[PET-OMAD-S (machine-learned potential)] Al₂SrSi₂ in P3̄m1, Zn incorporated on the Al sublattice, substitution level 1/12: substitution energy E_sub = 0.4 eV
[PET-OMAD-S+D3(BJ) (machine-learned potential)] AsI₃ in R3̄: elastic tensor component C44 = 10.81 GPa, Hill-averaged Poisson ratio = 0.246
[PBE+D3(BJ)] AlGa₂As₃ in Imm2 (remark: doubtful: it includes the strain energy of another functional's geometry): ΔHf = -0.3 eV atom⁻¹
[r²SCAN] MnCoP in Pnma, (010) surface, 3.4 Å film (remark: doubtful): WF = 4.3 eV